Computed values

Calculations on Ni3RuLu2 in R-3m (-2.4% biaxial strain in the (10-10) plane) with PET-OMat-S (machine-learned potential) (remark: without LO-TO splitting) yield a highest zone-center phonon of 299 cm-1.
With MACE-MPA-0 (machine-learned potential), we obtain for Rb2ZnCl2Br2 in I4/mmm (remark: without LO-TO splitting) a highest zone-center phonon of 179 cm-1.